Calculations on a defect pair of a P-for-Ge substitution and an Y-for-Ge substitution in α-quartz germanium(IV) oxide (space group P3121, No. 152) (charge 0, C1 symmetry, atom: the defect's P, with 4 O as neighbours) with r2SCAN yield an ωE (stiffest axis, all other atoms clamped) of 826 cm⁻¹, a ν̃_E (intermediate-stiffness axis, all other atoms fixed) of 710 cm⁻¹ and an Einstein-oscillator wavenumber ν̃_E for one atom vibrating along its axis of smallest force constant in an otherwise rigid lattice of 694 cm⁻¹.